Relaxed structures from a DFT study of a Ge dangling bond (backed by two Si and one Ge) near the interface of SiO2 on relaxed Si0.5Ge0.5(001)

They can include metastable forms and reference structures, such as a clean host or a free molecule. Learned potentials proposed many of the starting structures, and made any amorphous part.

A reaction's end (FGe47H4O72Si89, net moment 1 μB), relaxed in r2SCAN:
213
Lattice="11.1006 0 0 0 11.1006 0 0.0499 0.6202 30.3851" pbc="T T T"
O 10.446 5.549 0.134
O 10.96 0.381 0.323
O 5.372 9.195 0.415
O 3.536 10.974 0.445
Ge 6.646 1.169 0.529
Ge 1.689 7.335 0.488
Si 4.7 4.79 0.702
Si 6.62 6.308 0.738
Si 0.968 1.491 0.8
Si 9.935 10.292 0.809
Si 9.527 4.458 0.911
Si 5.857 8.31 1.711
Si 2.713 0.336 1.822
Ge 5.63 2.941 1.921
Si 2.856 5.749 1.879
Ge 0.109 8.581 1.929
Si 8.238 0.172 2.05
Ge 10.979 3.047 2.113
Si 8.197 5.659 2.325
Ge 4.237 7.191 3.23
Ge 4.128 1.598 3.293
Si 1.46 4.392 3.31
Si 6.985 9.749 3.3
Si 1.535 9.909 3.302
Ge 9.734 7.187 3.351
Ge 9.599 1.581 3.461
Si 6.937 4.177 3.552
Ge 5.537 11.186 4.642
Ge 0.038 0.134 4.698
Si 2.788 3.001 4.71
Ge 0.036 5.726 4.718
Ge 5.51 5.686 4.74
Si 2.86 8.541 4.697
Si 8.372 8.532 4.768
Si 8.326 2.928 4.927
Ge 1.43 1.574 6.095
Si 4.113 4.342 6.145
Ge 1.464 7.134 6.093
Ge 6.993 7.086 6.107
Si 4.165 9.886 6.114
Si 9.729 9.893 6.133
Ge 6.932 1.466 6.156
Si 9.736 4.357 6.156
Ge 0.037 2.978 7.52
Ge 5.545 2.957 7.508
Si 2.762 5.7 7.517
Si 8.345 5.694 7.518
Ge 0.041 8.53 7.511
Ge 5.581 8.526 7.493
Si 2.794 11.249 7.482
Si 8.346 11.214 7.528
Ge 9.708 1.549 8.894
Ge 4.127 1.555 8.904
Si 1.425 4.339 8.918
Si 6.985 4.317 8.892
Ge 4.151 7.106 8.879
Ge 9.699 7.111 8.898
Si 1.457 9.892 8.895
Si 6.979 9.874 8.904
Si 2.79 2.983 10.292
Si 8.35 2.959 10.275
Ge 5.555 5.68 10.271
Ge 11.093 5.677 10.295
Si 2.802 8.513 10.282
Si 8.322 8.519 10.273
Ge 0.048 11.248 10.285
Ge 5.569 11.25 10.286
Si 9.701 9.877 11.614
Ge 1.452 1.585 11.705
Ge 6.985 1.58 11.686
Si 4.148 4.33 11.682
Si 9.688 4.305 11.684
Ge 1.432 7.08 11.668
Ge 6.955 7.109 11.666
Si 4.166 9.875 11.663
Si 8.295 5.667 13.023
Ge 11.062 8.485 12.994
Si 2.837 11.245 13.048
Si 8.378 11.241 13.005
Ge 0.024 2.997 13.11
Ge 5.58 3.019 13.093
Si 2.772 5.653 13.082
Ge 5.535 8.51 13.086
Si 1.372 9.888 14.295
Ge 9.664 1.581 14.448
Ge 9.689 6.996 14.402
Si 7.073 9.84 14.364
Ge 4.235 1.535 14.484
Si 6.92 4.455 14.516
Ge 4.077 7.089 14.485
Si 1.449 4.316 14.555
Si 2.519 8.426 15.719
Ge 5.922 11.347 15.735
Si 8.33 3.071 15.792
Si 8.367 8.455 15.764
Ge 11.119 11.229 15.758
Si 2.803 2.871 15.912
Ge 11.123 5.713 15.942
Ge 5.502 5.83 15.987
Si 10.166 9.405 16.945
H 4.916 10.429 16.921
Si 1.858 0.932 17.012
Si 0.744 7.698 17.085
Si 7.19 1.632 17.187
Ge 3.312 10.096 17.173
Ge 9.828 4.149 17.31
Si 4.2 4.256 17.28
Si 6.935 7.329 17.283
H 10.815 3.071 17.778
O 8.417 0.989 18.097
O 7.644 6.207 18.215
O 6.376 8.473 18.332
Si 5.433 2.565 18.426
O 3.274 5.12 18.375
O 9.81 9.863 18.49
O 1.661 0.948 18.666
O 4.272 1.427 18.724
O 0.949 7.575 18.722
F 2.942 9.609 18.843
Si 8.765 5.4 19.047
Si 8.945 11.03 19.202
O 0.859 5.123 19.54
Si 2.882 1.536 19.565
Si 2.386 4.628 19.647
O 2.435 3.054 19.733
O 9.783 6.497 19.683
Si 0.287 6.614 19.836
Si 6.577 9.124 19.81
O 7.619 10.354 19.833
O 5.999 2.991 19.888
O 9.879 0.683 20.305
O 8.026 4.626 20.266
O 5.167 9.693 20.377
Si 6.603 4.128 20.854
O 5.529 5.333 20.905
O 7.1 7.993 20.868
O 3.165 0.959 21.026
O 2.918 5.138 21.072
O 3.979 7.456 21.07
O 0.657 7.114 21.32
Si 4.201 5.945 21.579
Si 4.354 8.943 21.567
Si 10.418 11.399 21.791
O 9.906 9.884 21.996
O 3.038 9.708 22.079
O 0.915 11.394 22.061
Si 2.514 11.233 22.24
O 6.825 3.447 22.287
Si 6.854 7.963 22.475
O 5.446 8.728 22.778
O 9.746 1.277 22.876
Si 0.536 6.884 22.91
O 6.853 6.442 23.01
O 4.221 5.829 23.193
O 10.999 5.447 23.276
O 8.021 8.674 23.292
Si 9.553 9.104 23.355
O 1.962 7.049 23.632
O 10.627 7.946 23.562
O 3.051 0.658 23.673
Si 6.507 3.045 23.815
O 5.097 2.285 23.944
Si 9.221 1.97 24.233
O 9.699 3.486 24.197
O 7.61 1.97 24.298
Si 3.207 6.333 24.354
Si 10.073 4.995 24.521
Si 7.143 5.925 24.524
O 9.619 10.041 24.631
Si 3.995 1.42 24.744
O 6.549 4.421 24.686
O 8.744 5.893 24.703
O 2.753 5.056 25.218
O 3.921 7.41 25.317
O 3.068 2.471 25.538
O 9.784 1.284 25.588
O 6.502 6.98 25.581
O 4.677 11.529 25.844
O 10.887 5.087 25.907
Si 10.156 10.842 25.882
O 0.661 10.673 26.031
Si 3.148 3.901 26.264
Si 5.177 7.579 26.323
O 5.254 9.135 26.773
O 4.595 4.171 26.93
Si 4.497 10.532 27.121
O 9.468 10.242 27.222
O 2.907 10.291 27.328
Si 1.44 10.921 27.433
O 2.138 3.887 27.501
Si 10.612 5.04 27.49
O 1.383 1.396 27.728
O 4.965 6.686 27.658
O 9.107 5.552 27.821
O 10.803 3.524 28.072
Si 5.153 5.135 28.098
O 0.571 6.056 28.19
Si 1.182 2.88 28.298
O 6.702 4.699 28.257
O 5.021 11.152 28.543
Si 10.149 9.7 28.585
O 0.613 10.165 28.602
O 10.194 8.104 28.757
Si 7.973 5.392 28.959
Si 0.163 7.052 29.403
O 4.405 4.966 29.526
O 7.444 6.791 29.634
H 7.417 2.304 29.678
O 9.32 10.334 29.814
O 1.586 2.872 29.856
O 8.584 4.44 30.141
Si 5.053 11.271 30.182
H 2.771 8.953 30.356

A reaction's end (FGe47H4O72Si89, net moment 1 μB), relaxed in r2SCAN:
213
Lattice="11.1006 0 0 0 11.1006 0 0.0499 0.6202 30.3851" pbc="T T T"
O 10.444 5.549 0.122
O 10.957 0.376 0.327
O 5.375 9.194 0.407
O 3.536 10.968 0.447
Ge 6.643 1.168 0.524
Ge 1.686 7.334 0.483
Si 4.701 4.797 0.703
Si 6.624 6.311 0.74
Si 0.969 1.482 0.803
Si 9.931 10.288 0.808
Si 9.53 4.458 0.906
Si 5.857 8.312 1.709
Si 2.715 0.33 1.825
Ge 5.63 2.941 1.915
Si 2.855 5.751 1.879
Ge 0.108 8.578 1.926
Si 8.235 0.173 2.048
Ge 10.981 3.046 2.109
Si 8.201 5.657 2.324
Ge 4.237 7.193 3.229
Ge 4.13 1.598 3.29
Si 1.461 4.392 3.308
Si 6.982 9.751 3.3
Si 1.535 9.905 3.301
Ge 9.735 7.185 3.351
Ge 9.6 1.581 3.459
Si 6.938 4.175 3.548
Ge 5.535 11.188 4.643
Ge 0.04 0.133 4.696
Si 2.79 3 4.708
Ge 0.037 5.725 4.718
Ge 5.512 5.685 4.736
Si 2.861 8.54 4.699
Si 8.373 8.532 4.766
Si 8.327 2.926 4.925
Ge 1.435 1.571 6.093
Si 4.117 4.341 6.142
Ge 1.465 7.132 6.094
Ge 6.995 7.084 6.105
Si 4.164 9.888 6.116
Si 9.731 9.891 6.132
Ge 6.934 1.464 6.155
Si 9.738 4.355 6.155
Ge 0.042 2.975 7.516
Ge 5.548 2.955 7.506
Si 2.767 5.699 7.515
Si 8.347 5.692 7.517
Ge 0.042 8.527 7.512
Ge 5.586 8.528 7.49
Si 2.792 11.247 7.49
Si 8.349 11.212 7.527
Ge 9.712 1.548 8.89
Ge 4.135 1.551 8.906
Si 1.429 4.336 8.913
Si 6.987 4.314 8.89
Ge 4.154 7.111 8.874
Ge 9.701 7.107 8.899
Si 1.449 9.891 8.903
Si 6.987 9.871 8.906
Si 2.793 2.979 10.287
Si 8.359 2.958 10.272
Ge 5.558 5.686 10.261
Ge 11.098 5.671 10.291
Si 2.805 8.514 10.281
Si 8.326 8.513 10.281
Ge 0.034 11.245 10.298
Ge 5.581 11.247 10.29
Si 9.691 9.869 11.641
Ge 1.452 1.583 11.7
Ge 7.005 1.577 11.688
Si 4.15 4.338 11.666
Si 9.695 4.301 11.685
Ge 1.435 7.076 11.661
Ge 6.959 7.101 11.669
Si 4.174 9.873 11.664
Si 8.307 5.663 13.029
Ge 11.078 8.479 13
Si 8.368 11.234 13.048
Si 2.848 11.254 13.038
Ge 0.029 2.993 13.112
Ge 5.601 3.044 13.058
Si 2.771 5.648 13.076
Ge 5.538 8.499 13.086
Si 1.405 9.879 14.292
Ge 4.252 1.575 14.432
Ge 9.697 7 14.406
Si 7.032 9.836 14.409
Ge 9.699 1.562 14.467
Si 6.932 4.444 14.515
Ge 4.071 7.082 14.475
Si 1.454 4.315 14.554
Si 8.311 3.019 15.794
Si 2.634 8.509 15.756
Si 8.377 8.455 15.774
Ge 0.077 11.213 15.773
Ge 5.728 11.237 15.807
Si 2.819 2.872 15.891
Ge 0.03 5.714 15.948
Ge 5.504 5.828 15.972
Ge 3.756 10.27 16.878
Si 1.999 0.863 16.963
Si 10.187 9.401 16.952
Si 0.807 7.72 17.058
Si 7.14 1.551 17.163
Ge 9.802 4.135 17.317
Si 4.214 4.245 17.262
Si 6.934 7.32 17.274
H 10.798 3.072 17.799
O 8.384 0.91 18.06
O 7.615 6.191 18.221
O 6.364 8.462 18.32
Si 5.478 2.596 18.421
O 3.27 5.05 18.392
O 9.814 9.825 18.506
O 1.768 0.834 18.608
O 1.025 7.596 18.741
O 4.309 1.504 18.796
Si 8.766 5.424 19.047
Si 8.925 10.991 19.196
H 1.925 8.73 19.322
O 0.859 5.131 19.529
Si 2.884 1.511 19.569
O 9.807 6.556 19.598
F 2.487 9.455 19.584
O 2.295 2.989 19.737
Si 2.365 4.565 19.652
O 6.117 3.063 19.838
Si 0.296 6.613 19.831
Si 6.55 9.097 19.805
O 7.599 10.323 19.843
O 9.859 0.666 20.288
O 8.072 4.727 20.341
O 5.125 9.64 20.366
Si 6.638 4.182 20.865
O 5.523 5.353 20.905
O 7.086 7.959 20.852
O 3.166 0.928 21.03
O 2.924 5.062 21.073
O 3.901 7.43 21.108
O 0.654 7.116 21.314
Si 4.177 5.916 21.588
Si 4.324 8.917 21.588
Si 10.412 11.389 21.773
O 9.892 9.878 21.987
O 0.909 11.371 22.045
O 3.073 9.714 22.202
O 6.815 3.467 22.287
Si 2.508 11.231 22.259
Si 6.854 7.928 22.46
O 5.447 8.684 22.767
O 9.747 1.276 22.856
Si 0.539 6.891 22.912
O 6.859 6.411 23.007
O 4.209 5.79 23.202
O 11.001 5.455 23.276
O 8.024 8.642 23.271
Si 9.545 9.1 23.348
O 1.97 7.052 23.62
O 10.639 7.96 23.56
O 3.007 0.716 23.682
Si 6.505 3.049 23.812
O 5.091 2.298 23.942
Si 9.218 1.969 24.211
O 9.689 3.488 24.17
O 7.606 1.963 24.274
Si 3.205 6.331 24.357
Si 10.073 4.99 24.517
Si 7.151 5.919 24.529
O 9.592 10.039 24.625
Si 3.981 1.444 24.746
O 6.564 4.414 24.701
O 8.752 5.897 24.707
O 2.726 5.077 25.24
O 3.93 7.411 25.307
O 9.781 1.285 25.568
O 3.069 2.497 25.552
O 6.508 6.985 25.574
O 4.665 11.543 25.836
O 10.885 5.061 25.905
Si 10.144 10.843 25.871
O 0.648 10.669 26.018
Si 3.141 3.923 26.279
Si 5.184 7.589 26.314
O 5.255 9.149 26.752
O 4.592 4.203 26.928
Si 4.489 10.539 27.109
O 9.46 10.25 27.216
O 2.899 10.292 27.311
Si 1.432 10.923 27.417
O 2.141 3.895 27.522
Si 10.611 5.035 27.489
O 1.377 1.399 27.708
O 4.976 6.71 27.659
O 9.106 5.549 27.818
O 10.803 3.524 28.084
Si 5.155 5.158 28.099
O 0.567 6.062 28.177
Si 1.181 2.876 28.301
O 6.699 4.708 28.258
O 5.01 11.152 28.536
Si 10.144 9.706 28.578
O 0.607 10.172 28.591
O 10.193 8.109 28.748
Si 7.974 5.394 28.96
Si 0.161 7.055 29.394
O 4.402 4.988 29.524
O 7.448 6.795 29.636
H 7.417 2.303 29.673
O 9.317 10.335 29.81
O 1.592 2.852 29.856
O 8.582 4.44 30.14
Si 5.05 11.269 30.176
H 2.767 8.955 30.354

A reaction's end (FGe47H4O72Si89, net moment 1 μB), relaxed in r2SCAN:
213
Lattice="11.1006 0 0 0 11.1006 0 0.0499 0.6202 30.3851" pbc="T T T"
O 10.442 5.55 0.127
O 10.962 0.384 0.32
O 5.373 9.194 0.407
O 3.536 10.971 0.443
Ge 6.642 1.171 0.524
Ge 1.686 7.335 0.482
Si 4.698 4.79 0.698
Si 6.62 6.307 0.731
Si 0.972 1.49 0.805
Si 9.935 10.295 0.801
Si 9.527 4.458 0.908
Si 5.856 8.309 1.705
Si 2.715 0.331 1.822
Ge 5.628 2.941 1.917
Si 2.853 5.75 1.874
Ge 0.106 8.582 1.922
Si 8.235 0.174 2.043
Ge 10.978 3.048 2.112
Si 8.196 5.659 2.321
Ge 4.234 7.193 3.224
Ge 4.126 1.6 3.29
Si 1.458 4.396 3.306
Ge 9.73 7.19 3.345
Si 6.98 9.752 3.296
Si 1.532 9.908 3.298
Ge 9.595 1.583 3.457
Si 6.934 4.179 3.547
Ge 5.531 11.189 4.64
Ge 0.035 0.135 4.692
Si 2.785 3.003 4.705
Ge 0.032 5.73 4.714
Ge 5.507 5.689 4.733
Si 2.856 8.541 4.692
Si 8.368 8.535 4.763
Si 8.322 2.93 4.923
Ge 1.427 1.576 6.089
Si 4.11 4.346 6.139
Ge 1.459 7.138 6.09
Ge 6.988 7.089 6.101
Si 4.157 9.89 6.111
Si 9.724 9.897 6.128
Ge 6.927 1.469 6.152
Si 9.731 4.36 6.151
Ge 0.034 2.98 7.512
Ge 5.541 2.961 7.502
Si 2.759 5.705 7.511
Si 8.339 5.697 7.512
Ge 0.035 8.533 7.507
Ge 5.576 8.531 7.487
Si 8.342 11.218 7.523
Si 2.784 11.251 7.483
Ge 4.125 1.556 8.898
Ge 9.702 1.556 8.886
Si 1.42 4.342 8.906
Si 6.979 4.321 8.887
Ge 4.145 7.115 8.874
Ge 9.693 7.115 8.892
Si 1.438 9.899 8.9
Si 6.975 9.878 8.899
Si 2.784 2.984 10.278
Si 8.349 2.966 10.269
Ge 5.55 5.69 10.262
Ge 11.088 5.678 10.283
Si 2.796 8.522 10.277
Si 8.312 8.52 10.27
Ge 0.021 11.253 10.296
Ge 5.569 11.255 10.283
Si 9.667 9.879 11.632
Ge 1.44 1.596 11.693
Ge 6.991 1.586 11.683
Si 4.14 4.336 11.661
Si 9.683 4.313 11.679
Ge 1.424 7.084 11.652
Ge 6.95 7.111 11.666
Si 4.164 9.883 11.659
Si 8.296 5.673 13.026
Ge 11.047 8.48 12.979
Si 8.345 11.241 13.046
Si 2.835 11.265 13.028
Ge 5.591 3.048 13.064
Ge 11.118 3.006 13.104
Si 2.764 5.654 13.061
Ge 5.532 8.514 13.083
Si 1.367 9.887 14.252
Ge 4.245 1.58 14.436
Ge 9.676 1.579 14.45
Ge 9.679 7.012 14.408
Si 7.012 9.852 14.427
Si 1.437 4.34 14.541
Si 6.921 4.459 14.518
Ge 4.072 7.082 14.457
Si 2.584 8.488 15.693
Ge 0.046 11.222 15.743
Si 8.31 3.037 15.792
Si 8.369 8.471 15.784
Si 2.812 2.907 15.871
Ge 0.031 5.744 15.941
Ge 5.719 11.251 15.852
Ge 5.505 5.854 15.982
Ge 3.652 10.297 16.773
Si 1.938 0.928 16.927
Si 10.191 9.411 16.951
Si 0.815 7.738 17.085
Si 7.151 1.58 17.182
Ge 9.812 4.156 17.305
Si 4.214 4.263 17.255
Si 6.939 7.343 17.306
H 10.808 3.086 17.774
O 8.389 0.94 18.083
O 7.629 6.204 18.231
Si 5.471 2.611 18.419
O 3.271 5.068 18.378
O 6.384 8.481 18.363
F 3.649 9.781 18.461
O 9.815 9.85 18.496
O 1.769 0.816 18.579
O 4.311 1.491 18.744
O 1.036 7.581 18.722
Si 8.783 5.429 19.052
Si 8.942 11.012 19.207
Si 2.894 1.5 19.53
O 0.869 5.125 19.54
Si 2.375 4.566 19.638
O 9.823 6.547 19.62
O 2.318 2.985 19.689
Si 0.325 6.626 19.82
Si 6.579 9.116 19.85
O 6.061 3.067 19.861
H 1.173 9.748 19.947
O 7.63 10.338 19.869
O 9.888 0.68 20.293
O 8.078 4.692 20.317
O 5.193 9.677 20.473
Si 6.64 4.181 20.865
O 5.559 5.381 20.911
O 7.109 7.971 20.893
O 3.159 0.92 20.996
O 2.962 5.045 21.055
O 3.925 7.44 21.091
O 0.677 7.1 21.317
Si 4.196 5.924 21.572
Si 4.351 8.907 21.623
Si 10.423 11.396 21.783
O 9.91 9.881 21.988
O 3.043 9.698 22.121
O 0.917 11.406 22.084
Si 2.518 11.23 22.239
O 6.821 3.471 22.291
Si 6.864 7.932 22.499
O 5.434 8.646 22.829
O 9.738 1.275 22.86
Si 0.545 6.877 22.908
O 6.895 6.412 23.032
O 4.217 5.802 23.187
O 11.015 5.439 23.284
O 8.021 8.679 23.301
Si 9.556 9.101 23.347
O 10.624 7.935 23.544
O 1.97 7.048 23.634
O 3.062 0.68 23.658
Si 6.514 3.052 23.816
O 5.097 2.306 23.952
Si 9.218 1.967 24.217
O 9.688 3.485 24.179
O 7.607 1.959 24.28
Si 3.213 6.321 24.352
Si 10.088 4.983 24.528
Si 7.172 5.914 24.553
O 9.645 10.038 24.622
Si 3.999 1.428 24.743
O 6.578 4.412 24.712
O 8.772 5.893 24.738
O 2.748 5.051 25.22
O 3.937 7.394 25.312
O 3.066 2.466 25.548
O 9.783 1.285 25.574
O 6.519 6.976 25.596
O 4.68 11.527 25.836
O 10.905 5.044 25.914
Si 10.166 10.847 25.874
O 0.67 10.69 26.029
Si 3.147 3.899 26.268
Si 5.186 7.574 26.323
O 5.258 9.133 26.765
O 4.597 4.175 26.926
Si 4.501 10.53 27.114
O 9.476 10.244 27.211
O 2.912 10.287 27.323
Si 1.448 10.922 27.434
O 2.143 3.888 27.509
Si 10.619 5.025 27.495
O 1.399 1.395 27.744
O 4.969 6.688 27.662
O 9.112 5.539 27.818
O 10.811 3.517 28.096
Si 5.155 5.135 28.096
O 0.571 6.056 28.185
Si 1.194 2.879 28.312
O 6.703 4.697 28.255
O 5.023 11.152 28.537
Si 10.152 9.702 28.576
O 0.617 10.161 28.597
O 10.192 8.105 28.75
Si 7.976 5.387 28.956
Si 0.161 7.052 29.397
O 4.404 4.963 29.523
O 7.447 6.788 29.629
H 7.413 2.306 29.672
O 9.323 10.339 29.804
O 1.603 2.874 29.868
O 8.583 4.437 30.141
Si 5.053 11.271 30.176
H 2.768 8.955 30.352

A reaction's end (FGe47H4O72Si89, net moment 1 μB), relaxed in HSE06:
213
Lattice="11.1006 0 0 0 11.1006 0 0.0499 0.6202 30.3851" pbc="T T T"
O 10.428 5.565 0.147
O 10.95 0.366 0.353
O 5.376 9.188 0.422
Ge 6.646 1.162 0.529
Ge 1.685 7.326 0.5
O 3.544 10.961 0.463
Si 4.704 4.804 0.728
Si 0.964 1.475 0.799
Si 6.625 6.309 0.768
Si 9.93 10.276 0.824
Si 9.525 4.463 0.924
Si 5.856 8.312 1.724
Si 2.713 0.332 1.827
Ge 5.633 2.936 1.921
Si 2.856 5.751 1.899
Ge 0.11 8.571 1.943
Si 8.233 0.166 2.056
Ge 10.987 3.047 2.113
Si 8.2 5.655 2.347
Ge 4.236 7.198 3.24
Ge 4.127 1.601 3.296
Si 1.464 4.389 3.32
Si 6.983 9.748 3.311
Si 1.537 9.909 3.308
Ge 9.735 7.187 3.366
Ge 9.6 1.581 3.461
Si 6.936 4.168 3.559
Ge 5.533 11.187 4.645
Ge 0.039 0.134 4.699
Si 2.791 3.002 4.717
Ge 0.037 5.723 4.726
Ge 5.512 5.685 4.739
Si 2.861 8.546 4.705
Si 8.372 8.533 4.777
Si 8.329 2.925 4.931
Ge 1.435 1.571 6.098
Si 4.116 4.344 6.146
Ge 1.466 7.134 6.098
Ge 6.995 7.082 6.11
Si 4.163 9.891 6.122
Si 9.73 9.895 6.136
Ge 6.934 1.461 6.158
Si 9.736 4.355 6.16
Ge 0.042 2.977 7.519
Ge 5.549 2.957 7.506
Si 2.768 5.701 7.518
Si 8.348 5.691 7.521
Ge 0.042 8.53 7.514
Ge 5.586 8.529 7.491
Si 2.793 11.248 7.493
Si 8.35 11.212 7.53
Ge 4.135 1.554 8.908
Ge 9.712 1.55 8.891
Si 1.431 4.337 8.913
Si 6.989 4.315 8.891
Ge 4.154 7.115 8.875
Ge 9.701 7.11 8.9
Si 1.451 9.892 8.904
Si 6.988 9.871 8.905
Si 2.793 2.983 10.287
Si 8.359 2.961 10.271
Ge 5.56 5.688 10.259
Ge 11.1 5.673 10.289
Si 2.805 8.517 10.281
Si 8.325 8.516 10.28
Ge 0.036 11.248 10.297
Ge 5.582 11.248 10.287
Si 9.69 9.872 11.635
Ge 1.454 1.585 11.7
Ge 7.006 1.58 11.685
Si 4.15 4.342 11.661
Si 9.695 4.305 11.681
Ge 1.437 7.079 11.66
Ge 6.959 7.103 11.669
Si 4.173 9.876 11.66
Si 8.309 5.664 13.024
Ge 11.076 8.484 12.994
Si 8.371 11.235 13.04
Si 2.852 11.254 13.035
Ge 0.028 2.998 13.106
Ge 5.601 3.048 13.05
Si 2.773 5.651 13.071
Ge 5.534 8.503 13.084
Si 1.407 9.88 14.284
Ge 4.254 1.577 14.426
Ge 9.696 7.006 14.4
Si 7.035 9.841 14.399
Ge 9.698 1.565 14.459
Si 1.455 4.321 14.546
Si 6.935 4.444 14.506
Ge 4.069 7.086 14.475
Si 8.311 3.019 15.787
Si 2.624 8.512 15.751
Si 8.377 8.462 15.765
Ge 0.084 11.219 15.757
Ge 5.735 11.244 15.796
Si 2.821 2.878 15.876
Ge 0.027 5.717 15.936
Ge 5.512 5.829 15.961
Si 2.004 0.877 16.949
Si 10.186 9.413 16.935
Ge 3.752 10.283 16.855
Si 0.794 7.724 17.052
Si 7.14 1.558 17.161
Si 4.216 4.245 17.244
Ge 9.81 4.131 17.304
Si 6.942 7.319 17.265
H 10.806 3.066 17.785
O 8.371 0.927 18.076
O 7.639 6.192 18.196
O 6.369 8.451 18.316
Si 5.469 2.598 18.407
O 3.276 5.054 18.368
O 9.813 9.85 18.482
O 1.769 0.854 18.593
O 1 7.599 18.735
O 4.306 1.501 18.774
Si 8.768 5.413 19.036
Si 8.924 10.998 19.194
H 1.92 8.722 19.297
O 0.869 5.132 19.505
F 2.495 9.435 19.542
Si 2.887 1.522 19.554
Si 2.377 4.577 19.63
O 9.806 6.532 19.608
O 2.314 3.003 19.723
O 6.091 3.068 19.827
Si 0.293 6.603 19.826
Si 6.553 9.093 19.796
O 7.607 10.31 19.833
O 9.854 0.66 20.296
O 8.059 4.709 20.314
O 5.13 9.643 20.349
Si 6.631 4.173 20.854
O 5.527 5.348 20.919
O 7.077 7.962 20.851
O 3.166 0.947 21.017
O 2.933 5.085 21.043
O 3.927 7.442 21.123
O 0.652 7.09 21.313
Si 4.182 5.922 21.587
Si 4.336 8.936 21.58
Si 10.422 11.398 21.778
O 9.925 9.885 22.005
O 0.919 11.397 22.038
O 3.079 9.735 22.175
Si 2.516 11.25 22.248
O 6.822 3.452 22.271
Si 6.85 7.951 22.457
O 5.457 8.729 22.761
O 9.756 1.277 22.864
Si 0.532 6.875 22.911
O 6.836 6.441 23.015
O 4.184 5.782 23.197
O 10.996 5.443 23.281
O 8.029 8.658 23.25
Si 9.552 9.096 23.349
O 10.627 7.94 23.548
O 1.955 7.042 23.631
O 3.017 0.721 23.674
Si 6.511 3.045 23.797
O 5.115 2.266 23.931
Si 9.235 1.964 24.223
O 9.743 3.468 24.214
O 7.626 1.986 24.275
Si 3.196 6.327 24.36
Si 10.073 4.987 24.527
Si 7.133 5.918 24.521
O 9.589 10.003 24.646
Si 3.996 1.438 24.741
O 6.537 4.417 24.673
O 8.732 5.866 24.686
O 2.735 5.078 25.254
O 3.933 7.406 25.299
O 3.101 2.506 25.541
O 9.77 1.254 25.574
O 6.504 6.976 25.581
O 4.659 11.535 25.841
O 10.867 5.11 25.918
Si 10.135 10.817 25.883
O 0.638 10.642 26.025
Si 3.149 3.92 26.287
Si 5.18 7.585 26.313
O 5.245 9.144 26.75
O 4.585 4.204 26.96
Si 4.483 10.533 27.113
O 9.455 10.238 27.233
O 2.894 10.292 27.314
Si 1.425 10.913 27.416
O 2.131 3.876 27.511
Si 10.599 5.039 27.499
O 1.36 1.391 27.685
O 4.972 6.711 27.657
O 9.098 5.548 27.843
O 10.792 3.516 28.056
Si 5.15 5.167 28.12
O 0.56 6.041 28.209
Si 1.164 2.863 28.283
O 6.692 4.715 28.284
O 5.004 11.135 28.544
Si 10.148 9.699 28.589
O 0.606 10.173 28.598
O 10.205 8.105 28.751
Si 7.968 5.397 28.984
Si 0.157 7.048 29.412
O 4.402 5.017 29.546
H 7.421 2.299 29.678
O 7.442 6.792 29.665
O 1.564 2.831 29.838
O 9.325 10.32 29.826
O 8.579 4.442 30.16
Si 5.05 11.258 30.183
H 2.768 8.942 30.361
